DFT results

compound & symmetry & system & method & remark & defect formation enthalpy ΔH$_f$ [eV] \\
\hline
rhombohedral Sc$_4$RhNi$_2$ & R$\bar{3}$m, #166 & neutral Sc vacancy (11-fold site), vs. pure elements, 28 atoms/cell & HSE & doubtful: it includes the strain energy of another functional's geometry & 1.9 \\
Sr2AgSn5 & I4mm & neutral Sn vacancy (8-fold site), 32-atom cell, from the pure elements & HSE & doubtful: it includes the strain energy of another functional's geometry & 0.7 \\
rhombohedral Mg$_4$Au$_3$Bi & R$\bar{3}$m, #166 & neutral C interstitial defect, vs. pure elements, 32 atoms/cell & GGA-PBEsol & - & 2.9 \\
trigonal La$_3$RhIn$_3$Sn$_2$ & P31m, #157 & neutral He interstitial defect, vs. pure elements, 27 atoms/cell & PET-OMAD-S (machine-learned potential) & - & 1.0 \\
Rb2ZnGe & Cmcm & neutral Rb interstitial, 32-atom cell, from the pure elements & N12 & doubtful: it includes the strain energy of another functional's geometry & 2.0 \\
tetragonal Mg$_2$YSnN & P4/mmm, #123 & neutral Mg self-interstitial, vs. pure elements, 30 atoms/cell & GGA-PBEsol & - & 3.2 \\
trigonal Sr$_3$PdSn$_3$Bi$_2$ & P31m, #157 & neutral Sr vacancy, vs. pure elements, 27 atoms/cell & SevenNet-l3i5 (machine-learned potential) & - & 2.4 \\
tetragonal AlB$_4$N$_4$As & I$\bar{4}$m2, #119 & neutral As vacancy, vs. pure elements, 50 atoms/cell & r²SCAN & - & -3.3 \\
cubic Ba$_4$SrSn$_3$O$_{12}$ & Im$\bar{3}$m, #229 & neutral Sn vacancy, vs. pure elements, 40 atoms/cell & GGA-PBEsol & - & 11.8 \\
tetragonal TiNbZn$_2$ & P4/mmm, #123 & neutral H interstitial defect, vs. pure elements, 32 atoms/cell & GGA-PBEsol & - & -0.4 \\
trigonal TaSn$_3$S$_8$ & P$\bar{3}$m1, #164 & neutral S vacancy (site 1 of 4), vs. pure elements, 36 atoms/cell & PET-OMAD-S (machine-learned potential) & doubtful: it includes the strain energy of another functional's geometry & 2.3 \\
tetragonal CoPd$_6$Zn & P4/mmm, #123 & neutral antisite Co on the Zn sublattice, vs. pure elements, 32 atoms/cell & PET-OMat-S (machine-learned potential) & - & 1.5 \\
Mg3Cd3Zn2O8 & Amm2 & neutral Cd vacancy (site 1 of 2), 32-atom cell, from the pure elements & GGA-PBEsol & doubtful & 3.2 \\
tetragonal CaAg$_4$P$_2$ & P4$_2$/mnm, #136 & neutral Ag vacancy, vs. pure elements, 28 atoms/cell & OFR2 & doubtful: it includes the strain energy of another functional's geometry & 0.5 \\
trigonal TiPt$_4$S$_{10}$ & P$\bar{3}$m1, #164 & neutral Pt vacancy (site 2 of 2), vs. pure elements, 45 atoms/cell & PET-OMat-S+D3(BJ) (machine-learned potential) & - & 4.2 \\
trigonal K$_3$ScTa$_2$O$_9$ & P$\bar{3}$m1, #164 & neutral Ta vacancy, vs. pure elements, 30 atoms/cell & vdW-DF & doubtful: it includes the strain energy of another functional's geometry & 18.5 \\